Computed values

With HSE12s, we obtain for the (1 0 0) SrZnIn2Sn surface (I4mm) (film 7.1 angstroms in thickness) a computed E_gap of 0.0 eV. Calculations on the (0001) surface of Co2Si3 (P-3m1) (9.3 Å film) with PBEsol+DMFT yield a computed E_gap of 0.0 eV. Calculations on Sc4Pt2AgZn (R-3m) with DFT (PBEsol) yield a computed E_gap of 0.0 eV. Calculations on cubic ZnS with HSE06 hybrid DFT yield a computed E_gap of 3.5 eV. Experimentally, ZnS (F-43m) has a band gap of 3.68 eV (cubic, 298 K). Calculations on the (11-20) Li4ZnN2 surface (R-3m) (film 3.6 angstroms in thickness) with HSE06 hybrid DFT yield a computed E_gap of 1.7 eV. Calculations on Ca2HfThBr12 (Pmm2) with DFT-LDA yield a computed E_gap of 1.1 eV. With HSE12s+SOC, we obtain for the (1 1 0) SrCa2Au surface (P4mm) (film 10.6 angstroms in thickness) a computed E_gap of 0.0 eV. Calculations on TiCl2 (C2/m) with GLLB-SC yield a computed E_gap of 0.5 eV. With HSE06 hybrid DFT, we obtain for the (11-20) V4C3 surface (R-3m) (film 7.2 angstroms in thickness) a computed E_gap of 0.0 eV. Calculations on the (1 1 0) SrBiO2Br surface (P21/m) (film 10.8 angstroms in thickness) with DFT-LDA yield a computed E_gap of 3.1 eV. With r2SCAN meta-GGA, we obtain for Sn2SO3 (R-3m) a computed E_gap of 2.4 eV. With HSE06 hybrid DFT, we obtain for the (1 0 0) CsRbBi2S4 surface (C2) (film 15.7 angstroms in thickness) a computed E_gap of 2.5 eV. Calculations on a sheet of Ti2ZrMoSe8 (C2/m) (2 layers) with r²SCAN+rVV10 yield a computed E_gap of 0.0 eV. Calculations on the (1 1 0) CuAuSn surface (F-43m) (film 4.3 angstroms in thickness) with HSE06 hybrid DFT yield a computed E_gap of 0.0 eV. With r2SCAN meta-GGA, we obtain for the (1 1 0) Ti2WAl surface (P4/mmm) (film 11.4 angstroms in thickness) a computed E_gap of 0.0 eV. With HSE06 hybrid DFT, we obtain for Cd2Zn3S2Se3 (Imm2) a computed E_gap of 2.0 eV. Calculations on the (0 0 1) RbBeI3 surface (C2/m) (film 18.0 angstroms in thickness) with HISS yield a computed E_gap of 5.4 eV. Calculations on ZnSiO3 ilmenite with TASK yield a computed E_gap of 5.9 eV. With HSE06 hybrid DFT, we obtain for the (100) surface of HfFeP (Pnma) (15.5 Å film) a computed E_gap of 0.0 eV. With TASK, we obtain for Al3PAs2 (Cmc21) a computed E_gap of 2.9 eV. Calculations on V4W3Mn (P4/mmm) with HSE06 hybrid DFT yield a computed E_gap of 0.0 eV. Calculations on La3Pt2Ge2 (Immm) with SG4 yield a computed E_gap of 0.0 eV. Calculations on a film, in (100) orientation, of Y4Ru3Ni (t_film ≈ 7 Å, surface ∥ parent {110}_cubic, outermost Ni → Co) with HSE06 hybrid DFT yield a computed E_gap of 0.0 eV. With HSE06 hybrid DFT, we obtain for the (1 0 1) RhCu surface (I41/amd) (film 9.9 angstroms in thickness) a computed E_gap of 0.0 eV.